Calculated properties

| Crystal | Symmetry | Method | Calculated band-gap energy [eV] |
|---|---|---|---|
| SrCuZn(PO4)2 | P-1 | DFT-HSE06 | 4.25 |
| L12 NiPt3 | Pm-3m | DFT-r2SCAN | 0.00 |